Calculated properties

compound; symmetry; system; method; remark; ionization energy [eV]; experiment
Ca3N2; P-3m1; (11-20) surface, 5.8 Å film; HSE06; -; 3.41; -
Mg2Pb3S3Se2; R3m; (11-20) surface plane, d_slab = 4.0 Å; TASK; -; 5.45; -
In2Ga3As3Sb2; Imm2; (100) surface plane, d_slab = 8.5 Å; PBEsol; -; 4.71; -
CBiO3; R-3m; 2D sheet, layer number N = 1; HSE06+D3; -; 5.89; -
YGaN2; P3m1; (11-20) surface, 3.5 Å film; vdW-DF; -; 3.56; -
KAuSe; Cmcm; (100) surface plane, d_slab = 9.7 Å; optPBE-vdW; -; 4.49; -
CuSn2GaO4; C2/m; (100) surface plane, d_slab = 16.9 Å; HSE06; -; 4.97; -
CaMgSi2P4; I-4; (100) surface, 9.5 Å film; PBEsol; -; 5.29; -
sodium azide (NaN3); R-3m; (10-10) surface plane, d_slab = 8.4 Å; LAK; -; 4.34; -
Be2Zn3Se5; R3m; (11-20) surface plane, d_slab = 3.8 Å; HSE06; -; 6.67; -
MgHg2Se3; Imm2; (010) surface plane, d_slab = 12.9 Å; PBEsol; -; 5.73; -
RhPCl2; P3m1; 2D sheet, layer number N = 1; vdW-DF2; doubtful; 7.53; -
Mg3Se2Te; Cc; (010) surface plane, d_slab = 19.4 Å; r²SCAN; -; 6.30; -
Al6AsSb5; C2; (100) surface plane, d_slab = 19.3 Å; LDA; -; 5.09; -
HgS; P42/mnm; (101) surface, 14.4 Å film; BLYP; -; 5.59; HgS (phase not stated): ionisation energy = 5.9 eV (photoelectric threshold)
Au2BrI; P4_2cm; 2D sheet, 2 layers thick; r²SCAN; doubtful; 4.48; -